crystal  symmetry  case  functional  work function [eV]
strontium digermanide (213)  No. 141  -  DFT (r2SCAN)  3.13
Y5Bi4Se  I4/m  (310) surface  r2SCAN+rVV10  3.57
Ti2MoIr (221)  No. 225  -  DFT (r2SCAN)  3.89
LaCu2In2  P4/nmm  (100) surface  r2SCAN+rVV10  3.98
Zr2Ge (112)  No. 140  -  DFT (PBEsol)  3.56
Tb3Ag3Ga8 (001)  No. 71  -  DFT (r2SCAN)  3.87
LaAg4Ga2  Cmmm  (041) surface  DFT (PBEsol)  4.00
Li2LaAu  Pmmn  (011) surface  DFT (r2SCAN)  2.61
Pd2NbAl (111)  No. 225  -  DFT (r2SCAN)  4.63
Th5CoSb3 (21-30)  No. 193  -  r2SCAN+rVV10  3.66
chromium arsenide (20-21)  No. 194  -  DFT (r2SCAN)  4.77
Mo3Ir (210)  No. 223  -  DFT (PBEsol)  4.58